First-principles data

1. a-SiO2 surface at a coverage of 4.1 OH/nm², band of the torsion of OH bonded to Si (one mode per cell) at the reacting site before the step O-H* + SiMe3(NEt2) → O-SiMe2(NEt2)* + CH4, A_cell = 1.5 nm²: rev-vdW-DF2 (remark: not checked against measurements; one small patch, and a learned potential made the glass; less sure, as it couples to atoms that were held) absolute IR intensity A per cell (E-field perpendicular to the surface) 18 km/mol